DFT results

GaAl3P4 in P-43m, Ag on Al's site, an ordered alloy, in the growth that favours it most, with chemical potentials relative to the elements of 0 eV for Ag and -1.42 eV for Al
functional: r2SCAN with HSE06 band edges
remark: the defect may not keep this charge in a larger cell; not checked against measurements
defect formation energy at the valence band maximum (q = +2): 2.61 eV